Calculated properties

- Ru(0001)-(2×2) with 0.25 ML of O in hcp sites, Cl atom (bonded to 3 Ru of the surface; one of 2 alike) of reacted SiMeCl3 (split into CH3ClSi (on O and Ru) and 2 × Cl (on Ru)), surface coverage 0.99 nm⁻²: r2SCAN ΔSCF on r2SCAN+rVV10 geometries (remark: its lab check passed, but had no case like this; other products may be lower) Cl 2p3/2 core-level binding energy (CLBE, Fermi-level reference, aligned to one measured peak) 198.46 eV
- bare TiN(100), Cl atom (bonded to Sn, and to Ti of the surface; one of 4 alike) of intact adsorbed SnCl4, coverage 0.86 per nm²: r2SCAN ΔSCF on r2SCAN+rVV10 geometries (remark: its lab check passed, but had no case like this) Cl 2p3/2 core-level binding energy (CLBE, Fermi-level reference, aligned to one measured peak) 198.95 eV
- bare m-ZrO2(-111) surface, Cl atom (bonded to Si, and to Zr of the surface; one of 3 alike) of intact adsorbed Si2Cl6, surface coverage 0.75 nm⁻²: r2SCAN ΔSCF on r2SCAN+rVV10 geometries (remark: its lab check passed, but had no case like this; at best metastable, as a reacted form is lower) BE(Cl 2p3/2) relative to E_vac of the surface prior to adsorption (single-line experimental calibration) 204.62 eV
- amorphous SiO2 surface with OSiMe3 and OH densities of 2.1 and 2.1 nm⁻², respectively, Cl atom (bonded to Hf; Cl-Hf 2.34 Å; one of 2 alike) of intact adsorbed HfCl4, surface coverage 0.69 nm⁻²: r2SCAN ΔSCF on r2SCAN+rVV10 geometries (remark: its lab check passed, but had no case like this; one small patch, and a learned potential made the glass; the surface is metastable, as it has a lower form) BE(Cl 2p3/2) relative to E_vac of the surface prior to adsorption (single-line experimental calibration) 203.64 eV
- hydroxylated (0001) slab of hexagonal La2O3 (OH coverage: 10.0 nm⁻²), Cl atom (bonded to 2 La of the surface; accepting 2 H bonds from O) of reacted HCl (split into Cl (on La) and H (on O)), surface coverage 0.83 nm⁻²: PBEsol ΔSCF on r2SCAN+rVV10 geometries (remark: its lab check passed, but had no case like this; one of several forms of this termination; the surface is metastable, as it has a lower form; other products may be lower; a little less sure, as it converged slowly) BE(Cl 2p3/2) relative to E_vac of the surface prior to adsorption (single-line experimental calibration) 201.79 eV
- p(2×2) asymmetric-dimer reconstruction of clean Ge(100), Cl atom (in Cl2Si; bonded to Si; one of 2 alike) of the adsorbed product of the step SiCl3* → SiCl2* + Cl* (earlier: Si2Cl6 dissociates at its bond to SiCl3; SiCl3 = trichlorosilyl), surface coverage 0.78 nm⁻²: PBEsol ΔSCF on r2SCAN+rVV10 geometries (remark: its lab check passed, but had no case like this; the product may have lower forms) BE(Cl 2p3/2) relative to E_vac of the surface prior to adsorption (single-line experimental calibration) 203.86 eV
- (2×1)-reconstructed Si(100) surface with one Si–OH and one Si–H per dimer, all Si–OH on the same side of the row, Cl atom (bonded to In; one of 3 alike) of intact adsorbed InCl3, surface coverage 0.85 nm⁻²: HSE06 ΔSCF on r2SCAN+rVV10 geometries (remark: its lab check passed, but had no case like this; the surface is metastable, as it has a lower form; less sure, as electrons probably drifted into a level that the hole pulls down) BE(Cl 2p3/2) relative to E_vac of the surface prior to adsorption (single-line experimental calibration) 203.74 eV
- bare θ-TaN(0001), ending in Ta, Cl atom (bonded to 3 Ta of the surface) of reacted SiMe3Cl (split into C2H6Si (on Ta), CH3 (on Ta) and Cl (on Ta)), coverage 1.12 per nm²: RPBE ΔSCF on r2SCAN+rVV10 geometries (remark: its lab check passed, but had no case like this; the surface is metastable, as it has a lower form; other products may be lower) Cl 2p3/2 core-level binding energy (CLBE, Fermi-level reference, aligned to one measured peak) 199.77 eV
- bare Cu(100), Cl atom (in ClH2Si; bonded to Si, and to Cu of the surface) of reacted SiH2Cl2 (split into ClH2Si (on Cu) and Cl (on Cu)), coverage 0.99 per nm²: PBEsol ΔSCF on r2SCAN+rVV10 geometries (remark: its lab check passed, but had no case like this; other products may be lower) Cl 2p3/2 core-level binding energy (CLBE, Fermi-level reference, aligned to one measured peak) 199.20 eV
- amorphous HfO2 with a surface fluorine density of 6.7 nm⁻², Cl atom (bonded to H, and to Hf of the surface; donating an H bond to F) of intact adsorbed HCl, surface coverage 0.84 nm⁻²: PBEsol ΔSCF on r2SCAN+rVV10 geometries (remark: its lab check passed, but had no case like this; one small patch, and a learned potential made the glass; the surface is metastable, as it has a lower form; at best metastable, as a reacted form is lower) BE(Cl 2p3/2) relative to E_vac of the surface prior to adsorption (single-line experimental calibration) 206.86 eV
- adsorbate-free Pt(111), Cl atom (bonded to 3 Pt of the surface; one of 2 alike) of the adsorbed product of the step WCl4* → WCl3* + Cl* (earlier: WCl5 dissociates at its bond to Cl), surface coverage 0.94 nm⁻²: r2SCAN ΔSCF on r2SCAN+rVV10 geometries (remark: its lab check passed, but had no case like this; the program warned about the relaxation's electronic state; the product may have lower forms) Cl 2p3/2 core-level binding energy (CLBE, Fermi-level reference, aligned to one measured peak) 198.30 eV
- hydroxylated wurtzite ZnO(0001), with 5.6 bridging OH per nm², Cl atom (bonded to Zn of the surface) of reacted Si2Cl6 (split into Cl5Si2 (on O) and Cl (on Zn)), coverage 0.92 per nm²: PBEsol ΔSCF on r2SCAN+rVV10 geometries (remark: its lab check passed, but had no case like this; the slab has an unscreened polarization field; the slab's own field lowers the top's lines by roughly 0.2 eV against the substrate's; other products may be lower) BE(Cl 2p3/2) relative to E_vac of the surface prior to adsorption (single-line experimental calibration) 201.56 eV
- amorphous Si3N4 slab with 4.3 F/nm² and 4.3 NH/nm² on its surface, Cl atom (bonded to Hf; one of 4 alike) of intact adsorbed HfCl4, surface coverage 0.86 nm⁻²: r2SCAN ΔSCF on r2SCAN+rVV10 geometries (remark: its lab check passed, but had no case like this; one small patch, and a learned potential made the glass; the surface is metastable, as it has a lower form) BE(Cl 2p3/2) relative to E_vac of the surface prior to adsorption (single-line experimental calibration) 203.92 eV
- W(110) slab with a p(2×1) array of O adatoms in threefold-coordinated hollows (½ monolayer), Cl atom (in Cl3Ti; bonded to Ti, and to 2 W of the surface) of the adsorbed product of the step TiCl4 → TiCl3* + Cl*, surface coverage 0.88 nm⁻²: RPBE ΔSCF on r2SCAN+rVV10 geometries (remark: its lab check passed, but had no case like this; the product may have lower forms) Cl 2p3/2 core-level binding energy (CLBE, Fermi-level reference, aligned to one measured peak) 198.88 eV
- amorphous InGaZnO4 with 6.9 OH per nm², Cl atom (in ClHInO; bonded to In; accepting an H bond from O) of the adsorbed product of the step O-InCl2* + H2O → O-InCl(OH)* + HCl (earlier: InCl3 monomer binds at O-H and loses Cl as HCl), coverage 0.86 per nm²: PBEsol ΔSCF on r2SCAN+rVV10 geometries (remark: its lab check passed, but had no case like this; one small patch, and a learned potential made the glass; the surface is metastable, as it has a lower form; the product may have lower forms) BE(Cl 2p3/2) relative to E_vac of the surface prior to adsorption (single-line experimental calibration) 203.53 eV
- pristine CoSi2(111) terminated by a complete Si–Co–Si triple layer, Cl atom (bonded to Si and Co of the surface) of reacted WOCl4 (split into Cl2OW (on Co and Si), Cl (on Si) and Cl (on Co and Si)), surface coverage 0.91 nm⁻²: PBEsol ΔSCF on r2SCAN+rVV10 geometries (remark: its lab check passed, but had no case like this; other products may be lower) Cl 2p3/2 core-level binding energy (CLBE, Fermi-level reference, aligned to one measured peak) 198.78 eV